rev-vdW-DF2 predicts that SiH3SiH adsorbed on Mo/Si-terminated tetragonal MoSi2(110) has a nearest-neighbour distance from adsorbate Si to surface Si of 2.41 Å, a smallest bond length between Si of the adsorbate and Mo of the surface of 2.57 Å, a smallest bond length between H of the adsorbate and Mo of the surface of 1.82 Å, a longest Si–H bond in the adsorbed species of 1.77 Å and a Si–Si bond length in the adsorbate of 2.62 Å. rev-vdW-DF2 predicts that SiCl2SiCl3 adsorbed on Si-terminated C54-TiSi2(111) precovered with 8.8 Si per nm² (1.36 nm² cell) has a nearest-neighbour distance from adsorbate Si to surface Si of 2.34 Å, a longest Cl–Si bond in the adsorbed species of 2.07 Å and a Si–Si bond length in the adsorbate of 2.35 Å. rev-vdW-DF2 predicts that SiF2CH3* on Ni/Si-terminated NiSi(111) has a nearest-neighbour distance from adsorbate Si to surface Si of 2.36 Å, a r(C–H) within the adsorbate of 1.10 Å, a r(C–Si) within the adsorbate of 1.86 Å and a r(Si–F) within the adsorbate of 1.61 Å.